First-principles data

Task: estimate the harmonic transition-state theory on rev-vdW-DF2 result for the reaction [CH3][N]1[SiH]2[N]([CH3])[C]12[CH3]* → cyclo[C(CH3)(NCH3)N(CH3)SiH]* on Ir(111) (remark: this method missed its lab check on barriers; it probably has a faster way to split; further bonds break past the saddle).
Answer: common logarithm of the reaction probability per molecule striking the surface from the gas at 300 °C 0.0

Q: What does harmonic transition-state theory on optB88-vdW//rev-vdW-DF2 give for the elementary step Mo(C6H6)2* → Mo(C6H6)* + C6H6* over Mo(110) in the presence of 4.6 preadsorbed NH species per nm² (slab cell with a surface area of 1.75 nm²) (remark: the same calculation in rev-vdW-DF2 missed its lab check on clean surfaces' barriers; any barrier to entering the layer is left out; the saddle is mainly another motion than the bond's breaking; may be too fast, as any rise to the separated fragments isn't counted)?
A: The decadic logarithm of the reactive sticking coefficient at 300 °C in the absence of blocking by the layer is -0.8.

Q: What does harmonic transition-state theory on RPBE//rev-vdW-DF2 give for the reaction Ru(EtCp)(dmpd)* → Ru(CH3C(CH)CHC(CH2)CH3)(EtCp)* + H* on Ru(0001) precovered with 7.5 O per nm² (1.59 nm² cell, dmpd: 2,4-dimethylpentadienyl) (remark: any barrier to entering the layer is left out; may be too fast, as any rise to the separated fragments isn't counted)?
A: The decadic logarithm of the reactive sticking coefficient at 300 °C in the absence of blocking by the layer is -21.3.

Q: What does harmonic transition-state theory on RPBE//rev-vdW-DF2 give for HCl* → Cl* + H* on Si-terminated tetragonal MoSi2(112) with 9.7 preadsorbed N atoms per nm² (slab cell with a surface area of 1.24 nm²) (remark: the layer has a lower arrangement that the search missed; the barrier may be too high, as the path starts above the reactants' lowest state; the surface itself rearranges; may include a further rebuilding of the surface)?
A: The decadic logarithm of the reactive sticking coefficient at 300 °C in the absence of blocking by the layer is -7.9.

Task: estimate the harmonic transition-state theory on r²SCAN+rVV10//rev-vdW-DF2 result for dissociation of adsorbed C2H2 into 2 adsorbed CH on Rh(111) at a C precoverage of 4.0 nm⁻² (slab cell with a surface area of 1.01 nm²) (remark: the same calculation in rev-vdW-DF2 missed its lab check on clean surfaces' barriers; the barrier may be far too high, as the top wasn't joined to the reactant; any barrier to entering the layer is left out; no saddle, as the path falls straight to the products; the slab's lower magnetic state isn't used).
Answer: decadic logarithm of the reactive sticking coefficient at 300 °C in the absence of blocking by the layer 0.0

Q: What does harmonic transition-state theory on rev-vdW-DF2 give for the reaction Al(C2H5)3* → Al(C2H5)2* + C2H5* on Al-terminated θ-CuAl2(001) precovered with 8.2 Cl per nm² (1.46 nm² cell) (remark: this method missed its lab check on clean surfaces' barriers; the surface itself rearranges; any barrier to entering the layer is left out; may be too fast, as any rise to the separated fragments isn't counted)?
A: The decadic logarithm of the reactive sticking coefficient at 300 °C in the absence of blocking by the layer is -5.6.

Task: estimate the harmonic transition-state theory on optB88-vdW//rev-vdW-DF2 result for the reaction Ti(C6H6)2* → Ti(cyclo[CCHCHCHCHCH])(C6H6)* + H* on Si-terminated C54-TiSi2(111) precovered with 15.4 Si per nm² (slab cell with a surface area of 1.82 nm²) (remark: the same calculation in rev-vdW-DF2 missed its lab check on clean surfaces' barriers; the barrier may be too high, as the path starts above the reactants' lowest state; the layer is metastable; the barrier may be too low, as DFT didn't follow the whole path).
Answer: common logarithm of the reaction probability per molecule striking the surface from the gas at 300 °C -0.1

Q: What does harmonic transition-state theory on RPBE//rev-vdW-DF2 give for the reaction NiCp2* → Ni(cyclo[CCHCHCHCH])(Cp)* + H* on Ni/Si-terminated NiSi(111) precovered with 1.3 (Cp) per nm² (slab cell with a surface area of 1.54 nm²) (remark: any barrier to entering the layer is left out; may be too fast, as any rise to the separated fragments isn't counted)?
A: The decadic logarithm of the reactive sticking coefficient at 300 °C in the absence of blocking by the layer is -9.7.